Simulation summary

According to r²SCAN+U, CeVSbO6 (space group P-31c, #163) has a zz component of the V electric-field-gradient tensor in its principal axis system of 8.65 ×10²¹ V/m², an asymmetry parameter of the electric field gradient at V of 0.00, a size of the V NMR quadrupolar coupling CQ of 10.9 MHz, a frequency of the uppermost V NQR line of 2.33 MHz, a zz component of the Sb electric-field-gradient tensor in its principal axis system of 3.31 ×10²¹ V/m² and an asymmetry parameter of the electric field gradient at Sb of 0.00.
At the r²SCAN+rVV10 level, KPaPd2Sb2 (space group P-3m1, #164) shows a zz component of the K electric-field-gradient tensor in its principal axis system of -0.69 ×10²¹ V/m², an asymmetry parameter of the electric field gradient at K of 0.00, a size of the K NMR quadrupolar coupling CQ of 1.01 MHz, a frequency of the uppermost K NQR line of 0.505 MHz, a zz component of the Pd electric-field-gradient tensor in its principal axis system of 10.1 ×10²¹ V/m² and an asymmetry parameter of the electric field gradient at Pd of 0.00.